Calculated properties

According to r2SCAN+rVV10, orthorhombic SiCl2 (silicon dichloride) (Pnma) has an E_f of -1.18 eV atom⁻¹.

According to DFT-PBE, orthorhombic TiFe6Co3 (Cmmm) has a total magnetic moment per atom of 1.86 μ_B/atom.

At the DFT-r2SCAN level, cubic Pb2GaTaO6 (Fm-3m) (non-spin-polarized) shows a bulk modulus of 187 GPa.

At the r2SCAN+U level, orthorhombic KVF4 (Cmcm) shows a calculated density of 3.01 g/cm³.

According to r2SCAN+rVV10, orthorhombic Ta2O4IBr (Amm2) has a calculated density of 7.27 g/cm³, an energy relative to the most stable decomposition products of 2 meV/atom and a crystal binding energy relative to isolated atoms of 6.33 eV atom⁻¹.

At the DFT-r2SCAN level, cubic Ce2FeZn6 (Fm-3m) shows a calculated density of 7.02 g/cm³, an energy relative to the most stable decomposition products of 146 meV/atom, a crystal binding energy relative to isolated atoms of 2.53 eV atom⁻¹ and a N(EF) of 0.78 per eV per atom.

According to DFT-PBE, orthorhombic Ta3Ir2B6 (Amm2) (non-spin-polarized) has a calculated density of 14.44 g/cm³, a crystal binding energy relative to isolated atoms of 7.52 eV atom⁻¹ and a N(EF) of 0.37 per eV per atom.

At the DFT-r2SCAN level, cubic antiperovskite Mg3SbN shows a bulk modulus of 86 GPa.